Calculated properties

At the RPA@PBEsol level, CrPt₂ in Immm, no. 71 (remark: not the ground state; doubtful: it includes the strain energy of another functional's geometry) shows a heat of formation of -0.27 eV per atom.
According to DFT-r2SCAN, MgPbSSe in R3m, no. 160 has a heat of formation of -1.06 eV per atom.
At the r2SCAN+SOC level, ScRhZnAu in Pmmm, no. 47 shows a heat of formation of -0.69 eV per atom.
According to DFT-r2SCAN, Hf₂CuC in P6₃/mmc, no. 194 has a heat of formation of -0.51 eV per atom.
According to DFT-r2SCAN, Cs₂LiAlCl₆ in Fm-3m, no. 225 has a heat of formation of -2.09 eV per atom.
At the DFT-r2SCAN level, hexagonal Sc₃In in P6₃/mmc, no. 194 shows a heat of formation of -0.36 eV per atom.
According to WC, ordered Ga₂Te₀.₅S₁.₅Se in Cm, no. 8 has a heat of formation of -0.55 eV per atom.
At the PBEsol+D3(BJ) level, CsHI₂ in I4/mcm, no. 140 shows a heat of formation of -1.30 eV per atom.
At the DFT-HSE06 level, AgSn₄ in Ccce, no. 68 shows a heat of formation of 0.12 eV per atom.
According to DFT-r2SCAN, TiNb₂TaC₄ in Pmmm, no. 47 has a heat of formation of -0.82 eV per atom.
According to PET-OMAD-S (machine-learned potential), V₂Ag₃Zn in P4/mmm, no. 123 (remark: not the ground state) has a heat of formation of 0.26 eV per atom.
At the DFT-PBEsol level, ordered Na₀.₅Li₀.₅BeSb in P-3m1, no. 164 shows a heat of formation of -0.20 eV per atom.
According to PET-OMat-S (machine-learned potential), ZnNiH₃ in Pm-3m, no. 221 has a heat of formation of 0.19 eV per atom.
At the DFT (LDA) level, MgCdHg2Te4 in Pm shows a heat of formation of -0.33 eV per atom.
According to DFT-r2SCAN, MoCo₃Si₄ in R3, no. 146 has a heat of formation of -0.31 eV per atom.
According to LAK, Cr₂TiNbHf₂N₆ in C2, no. 5 (remark: doubtful: it includes the strain energy of another functional's geometry) has a heat of formation of -1.30 eV per atom.
At the r2SCAN+D3(BJ)-ATM level, ScNbO4 in P21/c shows a heat of formation of -3.35 eV per atom.
At the DFT-r2SCAN level, YPdIn in P-62m, no. 189 shows a heat of formation of -0.92 eV per atom.
At the DFT-PBEsol level, ordered InP₀.₄As₀.₄Sb₀.₂ in R3m, no. 160 shows a heat of formation of -0.15 eV per atom.
According to DFT-r2SCAN, IrWO₄ in I4₁md, no. 109 has a heat of formation of -1.52 eV per atom.
According to r2SCAN-L, HfV₃S₆ in R-3, no. 148 (remark: doubtful: it includes the strain energy of another functional's geometry) has a heat of formation of -1.09 eV per atom.
According to DFT (LDA), Cu₂GaScTe₄ in I-4, no. 82 has a heat of formation of -0.38 eV per atom.
At the DFT-r2SCAN level, In₂Au₃Sb₅ in R3m, no. 160 shows a heat of formation of 0.04 eV per atom.
According to PET-OMat-S (machine-learned potential), Mg₂La₃In in Cmmm, no. 65 has a heat of formation of -0.26 eV per atom.
Experimentally, MoB2 (phase not stated) has a formation enthalpy of -23 kcal/mol (298 K). According to DFT-PBEsol, molybdenum diboride in P6₃/mmc, no. 194 has a heat of formation of -0.49 eV per atom.
At the WC level, Ba2TeCl2 in P-3m1 shows a heat of formation of -2.28 eV per atom.
According to PET-OMat-S (machine-learned potential), LaGeAl in P6₃/mmc, no. 194 has a heat of formation of -0.70 eV per atom.
At the AM05 level, NaPSe3 in C2/m (remark: doubtful: it includes the strain energy of another functional's geometry) shows a heat of formation of -0.43 eV per atom.
According to DFT-r2SCAN, K₄IBrCl₂F₄ in Amm2, no. 38 has a heat of formation of -2.03 eV per atom.
According to DFT-PBEsol, ordered Cd₀.₄Hg₀.₄Zn₀.₂Te in Cm, no. 8 has a heat of formation of -0.28 eV per atom.
At the DFT-PBEsol level, YRhSe in F-43m, no. 216 shows a heat of formation of -1.09 eV per atom.
At the DFT-HSE06 level, Ti₅Pd in P4/mmm, no. 123 shows a heat of formation of -0.20 eV per atom.